Calculated properties

| formula | space group | theory | result |
|---|---|---|---|
| FeMgAc₂O₆ | C2/m, No. 12 | r2SCAN+U | mean atoms-in-molecules (AIM) charge on Mg 1.75 e; mean atoms-in-molecules (AIM) charge on Fe 1.95 e; mean atoms-in-molecules (AIM) charge on Ac 2.28 e; mean atoms-in-molecules (AIM) charge on O -1.38 e |
| CaFe2(P2O7)2 | P-1 | r2SCAN+U | mean atoms-in-molecules (AIM) charge on Ca 1.71 e; mean atoms-in-molecules (AIM) charge on Fe 2.07 e; mean atoms-in-molecules (AIM) charge on P 3.89 e; mean atoms-in-molecules (AIM) charge on O -1.53 e |
| BiSc₄Sb₃ | I4/mmm, No. 139 | r2SCAN+rVV10 | mean atoms-in-molecules (AIM) charge on Sc 1.57 e; mean atoms-in-molecules (AIM) charge on Bi -1.49 e; mean atoms-in-molecules (AIM) charge on Sb -1.60 e |
| umangite (Cu₃Se₂) | - | r2SCAN meta-GGA | mean atoms-in-molecules (AIM) charge on Cu 0.41 e; mean atoms-in-molecules (AIM) charge on Se -0.62 e |
| RuAgZn | P4/nmm | r2SCAN meta-GGA | mean atoms-in-molecules (AIM) charge on Ru -0.15 e; mean atoms-in-molecules (AIM) charge on Ag -0.11 e; mean atoms-in-molecules (AIM) charge on Zn 0.26 e |
| C6H7BrO4 | P-1 | r2SCAN+rVV10 | mean atoms-in-molecules (AIM) charge on C 0.63 e; mean atoms-in-molecules (AIM) charge on H 0.15 e; mean atoms-in-molecules (AIM) charge on O -1.18 e; mean atoms-in-molecules (AIM) charge on Br -0.10 e |
| Au₂SrF₈ | I422, No. 97 | r2SCAN meta-GGA | mean atoms-in-molecules (AIM) charge on Sr 1.76 e; mean atoms-in-molecules (AIM) charge on Au 1.56 e; mean atoms-in-molecules (AIM) charge on F -0.61 e |
| Mo₆Ta₅Hf | Immm, No. 71 | r2SCAN meta-GGA | mean atoms-in-molecules (AIM) charge on Hf 1.13 e; mean atoms-in-molecules (AIM) charge on Ta 0.52 e; mean atoms-in-molecules (AIM) charge on Mo -0.63 e |
| C4H16Cl2CuN4O8 | P-1 | r2SCAN+U+rVV10 | mean atoms-in-molecules (AIM) charge on N -1.12 e; mean atoms-in-molecules (AIM) charge on H 0.24 e; mean atoms-in-molecules (AIM) charge on Cu 1.09 e; mean atoms-in-molecules (AIM) charge on C 0.33 e; mean atoms-in-molecules (AIM) charge on O -1.05 e; mean atoms-in-molecules (AIM) charge on Cl 3.29 e |
| PtTa₂Se₂S₄ | C2/m, No. 12 | r2SCAN+rVV10 | mean atoms-in-molecules (AIM) charge on Pt 0.07 e; mean atoms-in-molecules (AIM) charge on Ta 2.02 e; mean atoms-in-molecules (AIM) charge on Se -0.48 e; mean atoms-in-molecules (AIM) charge on S -0.78 e |
| TbB₆ (terbium hexaboride) | Pm3̄m, No. 221 | r2SCAN meta-GGA | mean atoms-in-molecules (AIM) charge on Tb 1.87 e; mean atoms-in-molecules (AIM) charge on B -0.31 e |
| La2Pt4AuSi3 | P-4m2 | r2SCAN meta-GGA | mean atoms-in-molecules (AIM) charge on La 1.70 e; mean atoms-in-molecules (AIM) charge on Pt -1.31 e; mean atoms-in-molecules (AIM) charge on Au -0.45 e; mean atoms-in-molecules (AIM) charge on Si 0.76 e |
| ZrRb₂Te₃ | C2/c, No. 15 | r2SCAN+rVV10 | mean atoms-in-molecules (AIM) charge on Rb 0.80 e; mean atoms-in-molecules (AIM) charge on Zr 1.76 e; mean atoms-in-molecules (AIM) charge on Te -1.12 e |
| C₁₄H₁₀Cl₄Fe₂N₈ | P2₁/c, No. 14 | r2SCAN+rVV10 | mean atoms-in-molecules (AIM) charge on Fe 1.39 e; mean atoms-in-molecules (AIM) charge on C 0.46 e; mean atoms-in-molecules (AIM) charge on N -1.03 e; mean atoms-in-molecules (AIM) charge on H 0.19 e; mean atoms-in-molecules (AIM) charge on Cl -0.70 e |
| Zn₂Ru₄ZrGe | P4/mmm, No. 123 | r2SCAN meta-GGA | mean atoms-in-molecules (AIM) charge on Zr 1.61 e; mean atoms-in-molecules (AIM) charge on Ru -0.58 e; mean atoms-in-molecules (AIM) charge on Zn 0.26 e; mean atoms-in-molecules (AIM) charge on Ge 0.21 e |
| AlGaBeSe₄ | I4̄, No. 82 | r2SCAN meta-GGA | mean atoms-in-molecules (AIM) charge on Be 1.63 e; mean atoms-in-molecules (AIM) charge on Ga 1.10 e; mean atoms-in-molecules (AIM) charge on Al 2.22 e; mean atoms-in-molecules (AIM) charge on Se -1.24 e |
| RbLuCdSe3 | Cmcm | r2SCAN+rVV10 | mean atoms-in-molecules (AIM) charge on Rb 0.82 e; mean atoms-in-molecules (AIM) charge on Lu 1.93 e; mean atoms-in-molecules (AIM) charge on Cd 0.64 e; mean atoms-in-molecules (AIM) charge on Se -1.13 e |
| AgGeF₅ | C2/c, No. 15 | r2SCAN meta-GGA | mean atoms-in-molecules (AIM) charge on Ag 0.86 e; mean atoms-in-molecules (AIM) charge on Ge 2.79 e; mean atoms-in-molecules (AIM) charge on F -0.73 e |
| NiCa₃ | Cmcm, No. 63 | r2SCAN+rVV10 | mean atoms-in-molecules (AIM) charge on Ca 0.98 e; mean atoms-in-molecules (AIM) charge on Ni -2.95 e |
| GaNi₃Mg₂ | R3̄m, No. 166 | r2SCAN meta-GGA | mean atoms-in-molecules (AIM) charge on Mg 1.58 e; mean atoms-in-molecules (AIM) charge on Ni -0.95 e; mean atoms-in-molecules (AIM) charge on Ga -0.31 e |
| Ba₂AsN₂ | C2/m, No. 12 | r2SCAN+rVV10 | mean atoms-in-molecules (AIM) charge on Ba 1.35 e; mean atoms-in-molecules (AIM) charge on As -1.78 e; mean atoms-in-molecules (AIM) charge on N -0.46 e |
| K2CrHf2S6 | C2/m | r2SCAN meta-GGA | mean atoms-in-molecules (AIM) charge on K 0.83 e; mean atoms-in-molecules (AIM) charge on Cr 1.28 e; mean atoms-in-molecules (AIM) charge on Hf 2.26 e; mean atoms-in-molecules (AIM) charge on S -1.24 e |
| AlSc₂YO | P4/mmm, No. 123 | r2SCAN meta-GGA | mean atoms-in-molecules (AIM) charge on Y 1.33 e; mean atoms-in-molecules (AIM) charge on Sc 1.28 e; mean atoms-in-molecules (AIM) charge on Al -2.28 e; mean atoms-in-molecules (AIM) charge on O -1.60 e |
| Fe₃CoCa₂Sr₂O₁₂ | Pm, No. 6 | r2SCAN+U | mean atoms-in-molecules (AIM) charge on Sr 1.62 e; mean atoms-in-molecules (AIM) charge on Ca 1.63 e; mean atoms-in-molecules (AIM) charge on Co 1.77 e; mean atoms-in-molecules (AIM) charge on Fe 1.97 e; mean atoms-in-molecules (AIM) charge on O -1.18 e |
| Rb3Mn2Cl2F5 | I4/mmm | r2SCAN+U | mean atoms-in-molecules (AIM) charge on Rb 0.87 e; mean atoms-in-molecules (AIM) charge on Mn 1.61 e; mean atoms-in-molecules (AIM) charge on Cl -0.80 e; mean atoms-in-molecules (AIM) charge on F -0.85 e |
| GaOF | Pmmn, No. 59 | r2SCAN+rVV10 | mean atoms-in-molecules (AIM) charge on Ga 2.08 e; mean atoms-in-molecules (AIM) charge on O -1.33 e; mean atoms-in-molecules (AIM) charge on F -0.75 e |
| Co₅Fe₁₂Ce₂ | R3̄m, No. 166 | r2SCAN meta-GGA | mean atoms-in-molecules (AIM) charge on Ce 1.38 e; mean atoms-in-molecules (AIM) charge on Fe -0.10 e; mean atoms-in-molecules (AIM) charge on Co -0.32 e |
| VCrLi₂O₄ | P2/m, No. 10 | r2SCAN+U | mean atoms-in-molecules (AIM) charge on Li 0.90 e; mean atoms-in-molecules (AIM) charge on Cr 1.81 e; mean atoms-in-molecules (AIM) charge on V 1.90 e; mean atoms-in-molecules (AIM) charge on O -1.38 e |
| Ir₅MnSc₂B₂ | P4/mbm, No. 127 | r2SCAN meta-GGA | mean atoms-in-molecules (AIM) charge on Sc 1.69 e; mean atoms-in-molecules (AIM) charge on Mn 0.88 e; mean atoms-in-molecules (AIM) charge on Ir -0.89 e; mean atoms-in-molecules (AIM) charge on B 0.09 e |
| Cu₂PtIr₃B₃ | Amm2, No. 38 | r2SCAN meta-GGA | mean atoms-in-molecules (AIM) charge on Ir -0.28 e; mean atoms-in-molecules (AIM) charge on Pt -0.43 e; mean atoms-in-molecules (AIM) charge on Cu 0.18 e; mean atoms-in-molecules (AIM) charge on B 0.30 e |
| NbRb₅S₄Cl₂ | Amm2, No. 38 | r2SCAN+rVV10 | mean atoms-in-molecules (AIM) charge on Rb 0.84 e; mean atoms-in-molecules (AIM) charge on Nb 1.96 e; mean atoms-in-molecules (AIM) charge on S -1.11 e; mean atoms-in-molecules (AIM) charge on Cl -0.86 e |
| Ta4Nb4V | I4/mmm | r2SCAN meta-GGA | mean atoms-in-molecules (AIM) charge on Ta -0.12 e; mean atoms-in-molecules (AIM) charge on Nb 0.05 e; mean atoms-in-molecules (AIM) charge on V 0.28 e |